Simulation summary

## Sr6SnO8 [Fm-3m], O vacancy, site 24e at 0.21 0 0
r²SCAN with HSE06 band edges results
remark: further charges may be stable
transition level above valence band (+2/+1): 2.48 eV
transition level below conduction band (+2/+1): 1.49 eV
transition level above valence band (+1/0): 2.86 eV
transition level below conduction band (+1/0): 1.11 eV

## α-quartz SiO2 [P3221, trigonal], arsenic hopping between interstitial positions, +1 charge state, unpaired electrons: 2
HSE results
remark: The lowest form's or the saddle's largest moves, in the smaller cell and then in HSE06, add up to over 0.8 Å, so HSE06's value is less sure
migration barrier (along [0 0 1]): 0.20 eV

## Y2Cu2O5 (010) [Pnma, orthorhombic], Y-terminated, with 2 O beneath, from the bulk band edges
HSE results
electron affinity: 2.01 eV

## Bi6WO12 [R-3, rhombohedral], tungsten-site vanadium
r²SCAN+rVV10 with HSE06 band edges results
transition level above valence band (-1/-2): 2.11 eV
transition level below conduction band (-1/-2): 1.21 eV

## MgZn4S5 [P3m1], Gd on Zn's site, site 1b at 1/3 2/3 0.1
r²SCAN with HSE06 band edges results
remark: further charges may be stable
unpaired electrons outside 4f shells (charge +1): 0.00
unpaired electrons outside 4f shells (charge 0): 1

## BS2 (100) [P21/c, monoclinic], S-terminated, with 2 S beneath
r²SCAN+rVV10 results
surface energy: 0.13 J/m²

## LaIrIn5 [P4/mmm], In and Ir on each other's sites, charge: 0
r²SCAN results
energy to exchange two nearby atoms: 2.57 eV

## Ba2In2O5 [Ima2, orthorhombic], oxygen self-interstitial
r²SCAN with HSE06 band edges results
remark: further charges may be stable
unpaired electrons (charge -1): 1
unpaired electrons (charge -2): 0.00